Task: estimate the HSE06 result for SnSiGe2(010) surface in Imm2, #44 (13.6 Å thick hydrogen-passivated film) (remark: doubtful: it includes the strain energy of another functional's geometry).
Answer: excess energy per unit surface area vs. the bulk and free H2 molecules 0.301 J m⁻²

Task: estimate the HSE06 result for Sn2GeSi(010) surface in Pm, #6 (14.8 Å thick hydrogen-passivated film) (remark: doubtful: it includes the strain energy of another functional's geometry).
Answer: excess energy per unit surface area vs. the bulk and free H2 molecules 0.214 J m⁻²

Task: estimate the SevenNet-l3i5 (machine-learned potential) result for SiSn(100) surface in Pmna, #53 (8.3 Å thick hydrogen-passivated film).
Answer: excess energy per unit surface area vs. the bulk and free H2 molecules 0.418 J m⁻²

Task: estimate the r²SCAN+SOC result for the (10-10) surface of SnGe in P63/mmc (11.2 Å film, hydrogen-capped) (remark: doubtful: it includes the strain energy of another functional's geometry).
Answer: excess energy per unit surface area vs. the bulk and free H2 molecules 0.374 J m⁻²